At the r2SCAN level, rutile CrO2 in P42/mnm shows an enthalpy of formation of -2.19 eV/atom. Experimentally, it has a formation enthalpy of -598 kJ/mol (298 K).
According to r2SCAN, LiTiPtIn in F-43m has an enthalpy of formation of -0.56 eV/atom.
At the r2SCAN+rVV10 level, TaAu<sub>2</sub> in Cmcm shows an enthalpy of formation of -0.06 eV/atom.
At the HSE06 level, sodium auride in Fm-3m shows an enthalpy of formation of -0.07 eV/atom.